Q: What does DFT-HSE06 give for a thin film exposing the (100) face of PdCu8 (~12 Å slab cut parallel to {110} of the cubic parent structure, with Zn occupying the outermost Cu sites)?
A: The calculated band gap is 0.00 eV.

Q: What does HISS give for LuPd3Au (space group Cm)?
A: The calculated band gap is 0.00 eV.

Q: What does DFT-HSE06 give for the (10-10) facet of Ca2VIr3 (space group P6_3/mmc) (film thickness 14.2 Å)?
A: The calculated band gap is 0.00 eV.

Task: estimate the DFT-HSE06 result for the (101) facet of BaNiAuP (space group P4/nmm) (film thickness 11.0 Å).
Answer: calculated band gap 0.00 eV

Task: estimate the DFT-HSE06 result for the (001) facet of La2Au (space group Pnma) (film thickness 14.1 Å).
Answer: calculated band gap 0.00 eV

Task: estimate the DFT-HSE06 result for the (110) facet of Hf2PdAu3 (space group P4mm) (film thickness 9.9 Å).
Answer: calculated band gap 0.00 eV

Q: What does rev-vdW-DF2 give for the (010) facet of ScPd6Ga2 (space group C2/m) (film thickness 9.0 Å)?
A: The calculated band gap is 0.00 eV.

Q: What does PBEsol+SOC give for a thin film exposing the (001) face of ScGaAl (~8 Å thick, indexed on the ordered crystal's axes, outermost Ga replaced by In)?
A: The calculated band gap is 0.00 eV.

Task: estimate the HSEsol result for a thin film exposing the (10-11) face of MgSnP (~8 Å thick, indexed on the ordered crystal's axes, outermost Sn replaced by Pb).
Answer: calculated band gap 0.00 eV

Q: What does DFT-HSE06 give for the (100) facet of Ti2Pd2In (space group P4/mbm) (film thickness 11.0 Å)?
A: The calculated band gap is 0.00 eV.

Q: What does DFT-HSE06 give for Sc3ZnAl2 (space group P4/mmm)?
A: The calculated band gap is 0.00 eV.

Q: What does DFT-HSE06 give for a (110) film of ScSbSe (about 11 Å thick (on the ordered crystal's own axes))?
A: The calculated band gap is 0.00 eV.